First-principles data

Task: estimate the PBEsol ΔSCF on r²SCAN geometries result for an N atom (bonded to 5 Ta at 2.07 to 2.26 Å; in the electrode's outer plane) in a stack of a-Al₂O₃ between two TaN(001) contacts (remark: atoms' shifts narrowly missed their lab check; one small model of the interface; the stack has a lower, rebuilt form).
Answer: N 1s core-level binding energy referenced to E_F and calibrated against one experimental peak 398.23 eV, N 1s core-level shift relative to the mean binding energy inside the electrode -0.03 eV, initial-state component of the nitrogen 1s chemical shift from the mean peak position inside the electrode -0.03 eV and final-state component of the N 1s CLS (vs. mean line in the electrode interior) 0.00 eV

Q: What does r²SCAN+rVV10 give for layered hexagonal (held flat) AlN with In on 16.7% of the cation sites (clamped to the wurtzite phase's (0001) plane at -1% biaxial strain, one quasi-random Al40In8N48 cell)?
A: The mean Bader net atomic charge on aluminum is 2.52 e, the mean Bader net atomic charge on indium is 1.63 e and the mean Bader net atomic charge on nitrogen is -2.37 e.

Q: What does RPBE + transition-state theory with r²SCAN vibrations give for Ni-Si divacancy in NiSi (No. 62) (remark: the same calculation in r2SCAN missed its lab check on diffusion in compounds)?
A: The log10(D_defect,b / cm² s⁻¹) at 300 °C is -8.5.

Q: What does HSE06-D3(BJ)//r²SCAN+rVV10 give for the etch step (*N)Si(OH)3 + H2O(g) → *NH + Si(OH)4(g) (H2O breaking the last Si-N back bond; once the site has reacted with 2 H2O) on amorphous Si₃N₄ surface terminated with 4.3 NH₂ and 4.3 NH per nm² (at the Si that starts bonded to O at 1.62, O at 1.64, O at 1.64 and N at 1.75 Å, whose 1.75 Å bond breaks, 1.16 nm² cell) (remark: not checked against measurements; one patch of a glass that a learned potential made; one site of one small amorphous model; the surface is metastable, as it has a lower form)?
A: The reactant adsorption energy (negative if bound) is -0.48 eV.

Q: What does ωB97M-V//ωB97X-D3(BJ) give for the gas-phase dissociation SnMe(NH2)2⁺ → SnMe(NH2) + NH2⁺ (remark: not checked against measurements)?
A: The dissociation energy at 0 K is 6.43 eV.

Q: What does HSE06 give for interstitial H paired with B on the Si site (Hᵢ–B(Si)) in zinc-blende CSi (in its lowest form at each charge) (remark: not checked against measurements)?
A: The change in defect formation energy at -1.5% volumetric strain under hydrostatic deformation, charge state 0 is -32 meV, the change in defect formation energy at +1.5% volumetric strain under hydrostatic deformation, charge state 0 is 28 meV, the formation energy relative to the unstrained crystal at -2% biaxial strain in the (001) plane, most stable orientation, defect charge 0 is -76 meV, the formation energy relative to the unstrained crystal at +2% biaxial strain in the (001) plane, most stable orientation, defect charge 0 is 37 meV, the change in defect formation energy at -1% strain under uniaxial stress along [110] for charge state 0, most favorable orientation is -74 meV and the change in defect formation energy at +1% strain under uniaxial stress along [110] for charge state 0, most favorable orientation is -49 meV.

Q: What does r²SCAN with half a core hole give for an O atom (of a hydroxyl; neighbours Zn at 2.13 Å (which has 5 O), In at 2.21 Å (5 O), In at 2.49 Å (6 O); H at 0.970 Å; 0.97 Å from the defect) at interstitial H (charge +1; as a hydroxyl; nearest metals Zn at 2.4 Å, Zn at 2.5 Å, In at 2.6 Å, In at 2.8 Å and Ga at 3.3 Å) in a-InGaZnO₄ cooled at a rate of 3 × 10¹² K/s (1 eV broadening, energy scale calibrated to ZnO's measured peak) (remark: not checked against measurements; a learned potential made the glass)?
A: The σ_peak (O K-edge absorption, 1st of 2 peaks) is 1.26 Mb and the σ_abs at O K-edge peak 2 of 2 is 1.04 Mb.

Q: What does r²SCAN give for an In atom (with a share of the trapped electrons; neighbours O at 2.09, 2.23 and 2.27 Å; nearest metal In at 2.90 Å; 3.72 Å from the defect) at interstitial H (charge -1; as a hydroxyl; nearest metals Zn at 2.3 Å, Ga at 2.4 Å, Zn at 2.7 Å, In at 2.8 Å and Ga at 2.8 Å) in amorphous In-Ga-Zn oxide (In:Ga:Zn = 3:1:2) (remark: a learned potential made the glass; it may ionize in a larger cell; metals trap two of the electrons, and in HSE06 such forms are almost never as stable as charge +1; includes a lasting rearrangement of the glass)?
A: The additional s electron count in the atom's sphere compared with its defect-free value is 0.20.